{"formula": "complex-formation step [Cu(H2O)4]⁺ + CHO2⁻ → [Cu(CHO2)(H2O)3] + H2O in aqueous medium", "case": "ligand, in any protonation state: formate", "xc": "r2SCAN-D4/SMD//B3LYP-D4 with 12 explicit outer waters", "remark": "the same calculation in ωB97M-V/SMD missed its lab check; the method's mean absolute error on like measurements is 1.9 log units", "base-10 logarithm of the binding constant K at 25 °C": 2.2}
{"formula": "one Cr adatom on free-standing graphene containing a V3 triple vacancy", "xc": "RPBE on r2SCAN+rVV10 geometries", "remark": "the same calculation in r2SCAN+rVV10 missed its lab check", "E_b at the lowest-energy site, relative to the free atom (positive = bound) [eV]": 5.04, "most favorable site energy, adatom on the perfect sheet as reference [eV]": -5.09}